We ran PBEsol on HSE06 geometries on Ba on Hf's site next to a vacancy of O in monoclinic HfO2 (P21/c) (charge +1, spin 1/2, on the O site with 3 Hf at a mean 2.08 Å, about C1 symmetry, nucleus: Hf with 7 O at 2.02 to 2.32 Å, 4.81 Å from the atom with the most spin) (remark: this charge is never the stable one; the isotropic part lacks core polarization) and found that its isotropic ¹⁷⁷Hf hyperfine coupling a is -0.59 MHz and its axial ¹⁷⁷Hf hyperfine coupling b (A∥ = a + 2b) is 0.04 MHz.